DFT results

Crystal & System & Theory & Shortest Ga-Cl distance (center to ligand) [Å] & Longest Ga-Cl distance (center to ligand) [Å] & Ga-O distance [Å] & Cl-Ga-Cl angle [degrees] & Smallest Cl-Ga-O angle [degrees] & Largest Cl-Ga-O angle [degrees] \\
\hline
gaseous GaCl2(OSiMe3) & name: dichloro(trimethylsiloxo)gallium & ωB97X-D3(BJ) & 2.110 & 2.121 & 1.746 & 119 & 120 & 121 \\